Calculated properties

formula & space group & theory & result \\
\hline
Ni6HgSn & R-3m & DFT-LDA & calculated E_g 0.00 eV \\
CeAg2P2 & P4/nmm & DFT (PBEsol) & magnetic moment per atom 0.17 μB/atom \\